DFT results

The recoil ejection of Br from the surface of (111)-oriented aluminum with 1.2 × 10¹⁴ bromine atoms/cm² added to its bare surface (kick along the outward normal to the Br atom, which has 1 Br-Al bond to the surface and is outermost, 0.83 nm² cell at 0 K, one trajectory after a recoil of 3.66 eV, the departing fragment being the kicked atoms with any ligands that hung on them, less any that have broken away) was studied in r²SCAN molecular dynamics, where its retarding force on the leaving fragment at 17.5 fs equals 1.62 eV/Å, its retarding force on the leaving fragment at 38.52 fs equals 1.60 eV/Å, its retarding force on the leaving fragment at 61.86 fs equals 1.68 eV/Å, its retarding force on the leaving fragment at 94.65 fs equals 2.02 eV/Å, its retarding force on the leaving fragment at 147.63 fs equals -2.68 eV/Å and its retarding force on the leaving fragment at 178.79 fs equals 1.88 eV/Å. The recoil ejection of MoCl from the surface of monolayer MoS2 containing Cl_S substitutional defects at 8.6 nm⁻² (outward-normal kick to the whole MoCl group incl. shared ligands, 3 Mo-S, 2 Mo-Cl and 2 Cl-Mo bonds to the surface, Mo 1.97 Å below the highest atom, 1.40 nm² cell, 0 K, one trajectory, 12.84 eV recoil, departing fragment = kicked atoms plus ligands that stayed on them, minus any that broke away) was studied in r²SCAN molecular dynamics, where its retarding force on the leaving fragment at 13.7 fs equals 10.00 eV/Å, its retarding force on the leaving fragment at 27.91 fs equals 6.11 eV/Å, its retarding force on the leaving fragment at 47.71 fs equals 0.76 eV/Å, its retarding force on the leaving fragment at 68.32 fs equals 0.87 eV/Å, its retarding force on the leaving fragment at 92.84 fs equals 1.70 eV/Å and its retarding force on the leaving fragment at 117.77 fs equals 0.75 eV/Å. The recoil ejection of GeO from the surface of oxygen-modified germanium (100) (starting surface: clean, p(2×2) asymmetric dimers, amount added: 18.8 atoms/nm²) (kick along the outward normal to the group GeO as a whole with ligands that it shared with its neighbours, which has 3 Ge-O and 1 O-Ge bonds to the surface and whose Ge lies 1.11 Å below the highest atom, 1.28 nm² cell at 0 K, one trajectory after a recoil of 18.21 eV, the departing fragment being the kicked atoms with any ligands that hung on them, less any that have broken away) was studied in r²SCAN molecular dynamics, where its retarding force on the leaving fragment at 8.5 fs equals 5.17 eV/Å, its retarding force on the leaving fragment at 17.42 fs equals 6.33 eV/Å, its retarding force on the leaving fragment at 27.17 fs equals 6.41 eV/Å, its retarding force on the leaving fragment at 38.78 fs equals 6.39 eV/Å, its retarding force on the leaving fragment at 52.98 fs equals 5.53 eV/Å and its retarding force on the leaving fragment at 73.33 fs equals 2.35 eV/Å. Within r²SCAN molecular dynamics, the recoil ejection of Hf from the surface of amorphous HfO2 with 6.7 OH per nm², then modified (OH replaced by Cl: 1.7 per nm²) (kick along the outward normal to the Hf atom, which has 6 Hf-O and 1 Hf-Cl bonds to the surface and lies 3.57 Å below the highest atom, 1.19 nm² cell at 0 K, one trajectory after a recoil of 12.68 eV, the departing fragment being the kicked atoms with any ligands that hung on them, less any that have broken away) (remark: may be off, as the trajectory didn't conserve energy well; a learned potential made the glass) is found to have a retarding force on the leaving fragment at 293.36 fs of -0.22 eV/Å, a retarding force on the leaving fragment at 351.57 fs of 1.54 eV/Å, a retarding force on the leaving fragment at 439.08 fs of -0.83 eV/Å, a retarding force on the leaving fragment at 550.73 fs of -1.10 eV/Å and a retarding force on the leaving fragment at 613.55 fs of 4.90 eV/Å. Within r²SCAN molecular dynamics, the recoil ejection of AlCl2 from the surface of α-phase Al2O3(0001), bare before modification, O replaced by 2 Cl, 5.1 per nm² (single-trajectory MD, 4.294 eV recoil of the whole AlCl2 group along the outward surface normal, 2 Al-Cl bonds to the surface, Al 1.59 Å below the highest atom, 1.37 nm² cell, 0 K, departing fragment including ligands taken along by the kicked atoms and excluding any that broke off) (remark: may be off, as the trajectory didn't conserve energy well) is found to have a retarding force on the leaving fragment at 20.04 fs of 2.65 eV/Å, a retarding force on the leaving fragment at 41.04 fs of 3.17 eV/Å and a retarding force on the leaving fragment at 74.04 fs of 2.43 eV/Å. The recoil ejection of InF from the surface of initially bare amorphous InGaZnO4, then modified (added HF: 7.7 per nm²) (kick along the outward normal to the group InF as a whole, which has 3 In-O and 2 In-F bonds to the surface and whose In lies 1.80 Å below the highest atom, 1.16 nm² cell at 0 K, one trajectory after a recoil of 8.361 eV, the departing fragment being the kicked atoms with any ligands that hung on them, less any that have broken away) was studied in r²SCAN molecular dynamics (remark: may be off, as the trajectory didn't conserve energy well; a learned potential made the glass), where its retarding force on the leaving fragment at 238.3 fs equals 1.65 eV/Å, its retarding force on the leaving fragment at 301.3 fs equals 2.79 eV/Å and its retarding force on the leaving fragment at 395.8 fs equals -1.00 eV/Å. Within r²SCAN molecular dynamics, the recoil ejection of SiF(OH) from the surface of rearranged form of amorphous SiO2 with OH, then modified (added HF: 0.7 per nm²) (kick along the outward normal to the group SiF(OH) as a whole, which has 2 Si-O bonds to the surface and whose Si lies 2.58 Å below the highest atom, 1.45 nm² cell at 0 K, one trajectory after a recoil of 15.68 eV, the departing fragment being the kicked atoms with any ligands that hung on them, less any that have broken away) (remark: a learned potential made the glass) is found to have a retarding force on the leaving fragment at 7.88 fs of 8.30 eV/Å, a retarding force on the leaving fragment at 17.37 fs of 9.35 eV/Å, a retarding force on the leaving fragment at 29.22 fs of 8.25 eV/Å, a retarding force on the leaving fragment at 46.73 fs of 0.66 eV/Å, a retarding force on the leaving fragment at 75.65 fs of -0.38 eV/Å and a retarding force on the leaving fragment at 110.39 fs of 2.74 eV/Å. The recoil ejection of Zn from the surface of wz-ZnO(10-10) surface, modified from bare by replacing O with 2 F (0.7 nm⁻²) (kick along the outward normal to the Zn atom, which has 2 Zn-O and 2 Zn-F bonds to the surface and lies 1.36 Å below the highest atom, 1.34 nm² cell at 0 K, one trajectory after a recoil of 9.324 eV, the departing fragment being the kicked atoms with any ligands that hung on them, less any that have broken away) was studied in r²SCAN molecular dynamics, where its retarding force on the leaving fragment at 10.09 fs equals 5.96 eV/Å, its retarding force on the leaving fragment at 22.37 fs equals 3.74 eV/Å, its retarding force on the leaving fragment at 37.25 fs equals 2.77 eV/Å, its retarding force on the leaving fragment at 54.99 fs equals 1.38 eV/Å, its retarding force on the leaving fragment at 72.99 fs equals 0.84 eV/Å and its retarding force on the leaving fragment at 96.99 fs equals -1.80 eV/Å.